Calculated properties

## a-GaZnO (Ga:Zn = 1:5), Zn atom (bonded to 3 O; to 4 O without the defect; 1.63 Å from the defect) at an O vacancy (charge 0; the missing O was bonded to 1 Ga and 3 Zn; nearest metals Zn at 1.5 Å, Zn at 1.6 Å, Zn at 1.6 Å, Ga at 2.6 Å and Zn at 3.2 Å)
DFT (r2SCAN) results
remark: such values missed their lab check; a learned potential made the glass
quadrupole coupling C_Q of ⁶⁷Zn: 19.3 MHz
field-gradient asymmetry η: 0.14